Calculated properties

When trigonal Rh2Co3Ni(11-20) surface [No. 156] (7.7-Å-thick slab) is calculated with rev-vdW-DF2, the net spin moment is 1.08 μB per atom.
We ran mBEEF on hexagonal ScZrSe3 [No. 188] and found that its electronic density of states near the Fermi level (within about 0.4 eV) is 0.274 states/eV per atom.
We ran MACE-MPA-0 (machine-learned potential) on tetragonal Ta2Mn(001) surface [No. 139] (4.8-Å-thick slab) and found that its surface energy is 2.77 J m-2.
When N-site C in monoclinic Sc3NO3 [No. 11] (substitution level 1/4) is calculated with HSE06 hybrid DFT, the calculated widest band gap in the vicinity of the Fermi level is 1.212 eV, the calculated energy gap between occupied and unoccupied states is 1.212 eV, the net magnetic moment of the simulation cell (spin only) is 1 μB and the highest spin magnetic moment among all atomic sites is 0.517 μB.